First-principles data

According to rev-vdW-DF2, the band of the bend of SiH bonded to three Si (the higher in wavenumber of 2 such; one mode per cell) at the reacting site after the step Si-H* + Ir(acac)3 → Si-Ir(acac)2* + Hacac on H-saturated Si(100)-2×1 (two H per dimer, one on each Si) (lateral cell size 1.2 nm²) (remark: the product may have lower forms) has a harmonic wavenumber of 653 cm-1.
At the r2SCAN+rVV10 level, the band of the antisymmetric Si-N stretch of NH bonded to two Si (2 modes per cell) at the reacting site before the step N-H* + MoCl5 → N-MoCl4* + HCl on β-Si3N4(0001) with 6.0 NH2/nm² and 6.0 NH/nm² (lateral cell size 1.5 nm²) (remark: such values missed their lab check in r2SCAN+rVV10; less sure, as it couples to atoms that were held) shows a harmonic wavenumber (intensity-weighted mean) of 947 cm-1.
At the GGA-PBEsol level, the band of the wag of CH2 bonded to C and N (mixed with the umbrella of CH3 bonded to C; 2 modes per cell) at the reacting site after the step O-H* + SiMe3(NEt2) → O-SiMe2(NEt2)* + CH4 on amorphous SiO2 with 4.1 OH per nm² (1.5 nm² cell) (remark: such values missed their lab check in r2SCAN+rVV10; one small patch, and a learned potential made the glass; the product may have lower forms) shows a harmonic wavenumber (intensity-weighted mean) of 1338 cm-1.
According to r2SCAN+rVV10, a gain peak (mostly the wag of CH2 bonded to C and Si) in the infrared difference spectrum (after less before, reacting groups only, field normal to the surface, 20 cm-1 line width) of the step O-H* + Si(nPr)Cl3 → O-Si(nPr)Cl2* + HCl on hydroxylated α-Al2O3(0001) surface with 15.3 bridging OH groups per nm² (lateral cell size 1.4 nm²) (remark: such values missed their lab check in r2SCAN+rVV10; the product may have lower forms) has a harmonic wavenumber of 1211 cm-1.
According to r2SCAN+rVV10, the band of the C-H stretch of CH bonded to two C and W (mixed with the C-H stretch of CH bonded to two C and two W; 2 modes per cell) at the reacting site after the step RuCp2 → Ru(C5H5)* + C5H5* on W(110) (clean) (lateral cell size 1.1 nm²) (remark: such values missed their lab check in r2SCAN+rVV10; the product may have lower forms) has a harmonic wavenumber (intensity-weighted mean) of 3149 cm-1, an anharmonic wavenumber (Morse estimate) of 3015 cm-1 and a harmonic wavenumber with D in place of H of 2324 cm-1.
According to rev-vdW-DF2, the band of the antisymmetric N-C stretch of CH3 bonded to N (3 modes per cell) at the reacting site after the step Ge-H* + Hf(NMe2)4 → Ge-Hf(NMe2)3* + HNMe2 on Ge(111), with one H on each top Ge atom (1.2 nm² cell) (remark: the product may have lower forms) has a harmonic wavenumber (intensity-weighted mean) of 1144 cm-1.
According to GGA-PBEsol, the band of the rock of CH3 bonded to C (mixed with the O-C stretch of CH bonded to two C and O; the 2nd highest in wavenumber of 4 such; one mode per cell) at the reacting site after the step AlMe2(OiPr) → AlMe(OiPr)* + Me* on bare Ru(0001) (1.0 nm² cell) (remark: such values missed their lab check in r2SCAN+rVV10; the product may have lower forms) has a harmonic wavenumber of 1079 cm-1.
According to r2SCAN+rVV10, the band of the O-H stretch of hydrogen-bonded OH bonded to Ga and In (the higher in wavenumber of 2 such; one mode per cell) at the reacting site after the step O-H* + MoO2Cl2 → O-MoO2Cl* + HCl on amorphous InGaZnO4 with 6.9 OH/nm² (lateral cell size 1.2 nm²) (remark: such values missed their lab check in r2SCAN+rVV10; one small patch, and a learned potential made the glass; the product may have lower forms) has a harmonic wavenumber of 3409 cm-1 and a harmonic wavenumber with D in place of H of 2486 cm-1.
At the PBEsol at r2SCAN's lattice level, a vacancy on the P sublattice next to a Si atom occupying an In lattice site in ZB InP (charge 0, Cs symmetry, local vibrational mode: the highest of 6) shows a harmonic wavenumber (64-site cell, one k-point) of 364 cm-1.
At the r2SCAN+rVV10 level, the band of the bend of CH bonded to two C and Ir (mixed with the C-C stretch of CH bonded to two C and Ir; the highest in wavenumber of 5 such; 2 modes per cell) at the reacting site after the step RuCp2 → Ru(C5H5)* + C5H5* on Ir(111) (clean) (lateral cell size 1.0 nm²) (remark: such values missed their lab check in r2SCAN+rVV10; the product may have lower forms) shows a harmonic wavenumber (intensity-weighted mean) of 1370 cm-1 and a harmonic wavenumber with D in place of H of 1241 cm-1.
At the HSE06 at r2SCAN's lattice level, a Sn atom occupying a Ga lattice site next to a C atom occupying an As lattice site in zinc blende AsGa in F-43m (charge 0, C3v symmetry, local vibrational mode: the highest of 2, 2-fold degenerate) shows a harmonic wavenumber (64-site cell, one k-point) of 573 cm-1.
At the r²SCAN level, a B atom occupying a Ga lattice site next to an As atom occupying a N lattice site in wurtzite GaN (charge +2, C1 symmetry, local vibrational mode: the 2nd highest of 8) shows a harmonic wavenumber of 896 cm-1, a harmonic wavenumber (¹⁰B in place of ¹¹B at the defect's B) of 926 cm-1 and a harmonic wavenumber (¹⁵N in place of ¹⁴N at an N 1.55 Å from the defect's B) of 892 cm-1.
At the rev-vdW-DF2 level, the band of the wag of NH2 bonded to Al and Hf (mixed with the bend of NH bonded to three Al; one mode per cell) at the reacting site after the step N-H* + N-Hf(NH2)3* → (N)2Hf(NH2)2* + NH3 (earlier: HfCl4 binds at N-H and loses Cl as HCl, then NH3 replaces the grafted group's Cl with NH2, releasing HCl (three times)) on (10-10) surface of AlN with one NH2 group bonded to each outermost aluminum and one hydrogen atom to each outermost nitrogen (lateral cell size 0.9 nm²) (remark: the product may have lower forms) shows a harmonic wavenumber of 887 cm-1.
At the r²SCAN level, N on O's site next to Si on La's site in hexagonal La2O3 in P-3m1 (charge +3, at a 4-fold site of O, C1 symmetry, local vibrational mode: the highest of 5, mainly a stretch of O-N) (remark: its lab check passed, but had no case like this) shows a harmonic wavenumber of 1076 cm-1, a harmonic wavenumber (¹⁵N in place of ¹⁴N at the defect's N) of 1057 cm-1 and a harmonic wavenumber (¹⁸O in place of ¹⁶O at an O 1.37 Å from the defect's N) of 1051 cm-1.
At the r²SCAN level, a Ge atom occupying a Zr lattice site next to a C atom occupying an O lattice site in monoclinic O2Zr (charge +4, at a 3-fold site of O, C1 symmetry, local vibrational mode: the 2nd highest of 3, mainly a stretch of O-C) (remark: its lab check passed, but had no case like this) shows a harmonic wavenumber of 1408 cm-1, a harmonic wavenumber (¹³C in place of ¹²C at the defect's C) of 1372 cm-1 and a harmonic wavenumber (¹⁸O in place of ¹⁶O at an O 1.28 Å from the defect's C) of 1381 cm-1.
According to GGA-PBEsol, the band of the Si-O stretch of O bonded to Hf and Si (one mode per cell) at the reacting site after the step O-H* + SiH3(NSi2H6) → O-SiH3* + disilazane on OH-covered monoclinic HfO2(-111) (2.3 terminal OH nm⁻², 2.3 bridging OH nm⁻²) (lateral cell size 1.3 nm²) (remark: such values missed their lab check in r2SCAN+rVV10; the product may have lower forms) has a harmonic wavenumber of 847 cm-1.